Simulation summary

When a surface Rh atom (bonded to 9 Rh, and to 2 C of the adsorbate; 0.2 Å above the adsorbate-free surface's top heavy atom) beside intact adsorbed C2H4 on clean Rh(111) (θ = 1.01 nm⁻²) is calculated with PBEsol ΔSCF on r2SCAN+rVV10 geometries, the core-level Rh 3d5/2 binding energy (from the Fermi level, calibrated to one measured line) is 307.20 eV and the core-level Rh 3d5/2 binding-energy shift (relative to the substrate's own line) is -0.01 eV.